First-principles data

gas-phase oxidative addition RhCp(CO) + HCl → RhHCpCl(CO) by ωB97M-V//ωB97X-D3(BJ) (remark: this method missed its lab check on transition metals' reaction enthalpies) → reaction enthalpy at 298 K -154.8 kJ/mol, Gibbs energy of reaction at 100 °C and 1 bar -98.7 kJ/mol, Gibbs energy of reaction at 200 °C and 1 bar -83.4 kJ/mol, Gibbs energy of reaction at 300 °C and 1 bar -68.0 kJ/mol, Gibbs energy of reaction at 400 °C and 1 bar -52.7 kJ/mol
the gas-phase reaction SiCl3(O2CH) → SiHCl3 + CO2 by PBE0-D3(BJ) (remark: not checked against measurements) → reaction enthalpy at 298 K 57.4 kJ/mol, reaction entropy at 298 K and 1 bar 139 J/(mol K)
gas-phase reaction SiCl3(CH2CH2CH3) + Si(O)(OSiH3)2 → SiCl(OSiH3)2(OSiCl2(CH2CH2CH3)), second reactant: a molecular model of a silanone, which is an Si=O; surface modeled: silica by PW6B95-D3(BJ)//ωB97X-D3(BJ) (remark: not checked against measurements) → reaction enthalpy at 298 K -323.0 kJ/mol
gas-phase reaction SnBr4 + HF → SnFBr3 + HBr by ωB97M-V//PBE0-D3(BJ) (remark: not checked against measurements) → reaction enthalpy at 298 K 42.6 kJ/mol, Gibbs energy of reaction at 298 K and 1 bar 37 kJ/mol, Gibbs energy of reaction at 500 K and 1 bar 32 kJ/mol, Gibbs energy of reaction at 700 K and 1 bar 26 kJ/mol